Calculated properties

formula & space group & case & functional & remark & net spin moment [Bohr magnetons per atom] \\
\hline
Cu3Ni2Pt & P-6m2 & (11-20) surface, film thickness 3.9 Å & GGA-PBEsol & - & 0.22 \\
Fe3B4 & Immm & (010) surface, film thickness 4.4 Å & HSE06 & - & 0.93 \\
Co8V5 & R-3m & (10-11) surface, film thickness 7.8 Å & GGA-PBEsol & doubtful: the cells may be in different spin or electronic states, so their differences needn't come from the stated change & 0.15 \\
MnSiGe & Fmm2 & - & GGA-PBEsol & - & 0.32 \\
Ni6PdFe2 & - & (001)-oriented film, thickness ≈ 7 Å, indices referred to the ordered cell, Pt substituted for the outermost Ni & r²SCAN & - & 1.16 \\
Al3Fe5 & Cmmm & - & HISS & - & 1.55 \\
ScMnPt2 & I4/mmm & (100) surface, 4.1 Å film & vdW-DF & - & 1.13 \\
C15 Co2La & Fd-3m & - & PBEsol+SOC & - & 0.40 \\